Computed values

Q: What does PBE give for TaMnCoAl (F-43m)?
A: The softest optical mode frequency at q = 0 (negative if unstable) is 199.0 cm^-1.

Q: What does PBEsol give for Sr2TiRuO6 (P4/mmm, No. 123)?
A: The softest optical mode frequency at q = 0 (negative if unstable) is 97.47 cm^-1.